Calculated properties

When a Hf atom (in C6H18HfN3; bonded to 3 N, and to 3 Ru of the surface) of the adsorbed product of the step Hf(NMe2)4 → Hf(NMe2)3* + NMe2* on bare Ru(0001) (coverage 0.99 per nm²) is calculated with r²SCAN+rVV10 (remark: the product may have lower forms), the minimum Hf–N bond length is 2.05 angstrom, the longest Hf–N bond length is 2.13 angstrom, the minimum Hf–Ru bond distance to the substrate is 2.61 angstrom, the longest adsorbate–surface Hf–Ru bond is 2.87 angstrom and the height above the topmost non-hydrogen atom of the adsorbate-free surface is 2.3 angstrom.

When the complex formed by As substituting for Si and Zr substituting for Si in low quartz (SiO₂) (charge +1, atom: O with 1 As at 1.66 Å and 1 Zr at 2.02 Å, 1.7 Å from the defect) is calculated with r²SCAN ΔSCF (remark: such values missed their lab check), the ΔBE(O 1s) vs. defect-free bulk is 1.20 eV, the O 1s initial-state CLS vs. defect-free bulk is 2.05 eV and the final-state contribution to the O 1s core-level shift relative to the perfect crystal is -0.85 eV.